Calculated properties

r²SCAN predicts that an O atom (bonded to 1 In and 2 Ga; 3.86 Å from the defect) at interstitial H (charge +1; as a hydroxyl; nearest metals Ga at 2.3 Å, Ga at 2.3 Å, Zn at 2.5 Å, In at 2.9 Å and In at 3.0 Å) in low-density amorphous InGaZnO4 (5.53 g/cm³) (remark: such values missed their lab check; a learned potential made the glass; includes a lasting rearrangement of the glass) has an electric quadrupole coupling constant C_Q of the O-17 nucleus of 4.98 MHz and an EFG asymmetry parameter η of 0.49.